otherwise H-passivated 4H-SiC(0001̄) surface with bilayer-high steps, reaction CH3Cl(g) → CH3* + Cl* (dissociative adsorption; CH3 goes to the Si atom and Cl to the C atom) at an atom of a step's edge and the lower terrace's nearest (bare Si and bare C), 2.62 nm² supercell | r2SCAN+rVV10 | d_C-Si (new bond, final state): 1.90 Å | d_Cl-C (new bond, final state): 1.83 Å
amorphous SiO₂ film surface carrying 4.1 fluorine atoms per nm², ligand transfer F* + AlCl(CH3)2 → CH3* + AlFCl(CH3), which hands CH3 to a top Si atom (originally bonded to 3 O and 1 F), 1.45 nm² supercell | r2SCAN+rVV10 (remark: one patch of a glass that a learned potential made) | bond distance of the new C–Si bond in the final state: 1.83 Å